- AlN, vacancy–gallium defect pair (Vac_{Al}–Ga_{Al}), in the lowest form on its migration path: r²SCAN (remark: a rival form or path lies close; not checked against measurements) P_min (q = -3, E_F at VBM), lowest principal value of the elastic dipole tensor P_ij (P > 0 for expansion) -10.3 eV, intermediate principal double-force moment of the defect (elastic dipole, positive = expansive), charge -3, Fermi level at the top of the valence band 24.2 eV, largest principal value of the elastic dipole tensor in charge state -3 with the Fermi level at the VBM (positive for lattice expansion) 24.2 eV